* MoRu$_2$IrO$_8$ (space group Imm2, no. 44), at 10 GPa: SevenNet-l3i5 (machine-learned potential) volume per atom 10.7 Å³/atom
* cubic KCdF$_3$ (space group Pm$\bar{3}$m, no. 221): BLYP (remark: without LO-TO splitting) ω$_{max}$(Γ) 410 cm^-1
* W3Ge2Si4 (space group Cm): optB86b-vdW (remark: doubtful: it includes the strain energy of another functional's geometry) ΔH$_f$ -0.17 eV per atom
* MgZnGa4O8 (space group F-43m): PBEsol harmonic average of the effective mass of holes over crystal directions 2.357 m_e
* Ga$_5$Sb$_4$As (space group R3m, no. 160): revTPSS (remark: doubtful) density of states within about 0.2 eV of the Fermi energy 0.025 states/eV per atom
* WReS$_4$, two-dimensional crystal: PBE density of states within about 0.2 eV of the Fermi energy 0.545 states/eV per atom
* PbSrTi$_2$O$_6$ (space group P4mm, no. 99): PBE harmonic average of the effective mass of holes over crystal directions 1.528 m_e
* Cr$_3$CAs (space group Cmcm, no. 63): PBE a-axis length 2.957 Å, lattice parameter b 10.25 Å, unit cell dimension c 7.483 Å
* WMo (space group Cmmm, no. 65), +0.8% biaxial strain in the (100) plane: EAM (force field) strain energy 3.400 meV per atom, avg. in-plane stress (+ = tension) 4.264 GPa
* γ-CuBr (space group F$\bar{4}$3m, no. 216), +2% uniaxial strain along [111]: HSE06 calculated energy band gap 1.64 eV; vs experiment: unstrained CuBr (F-43m): band gap 2.94 eV (298 K)
* SnGeSi$_2$O$_8$ (space group C2, no. 5): rigid-ion Morse (force field) K$_0$ 5 GPa
* NbMo3S7Se (space group P3m1), +1% biaxial strain in the (0001) plane, other dimensions held: PBE+D3(BJ) ⟨d$_{NN}$⟩ 2.434 Å, shortest Nb–X distance (X in the first shell) 2.450 Å, largest Nb–ligand distance in the first coordination shell 2.451 Å